Simulation summary

BaCu2O2 (I41/amd), light: 405, lifetime: 1, gap: HSE06, bands: semilocal / HSE06, with r2SCAN's spin-orbit correction / calculated absorber band gap in the cell: 2.56 eV
BiSr2Ba2SbTe (#19) / HSE06, with r2SCAN's spin-orbit correction / calculated absorber band gap in the cell: 1.41 eV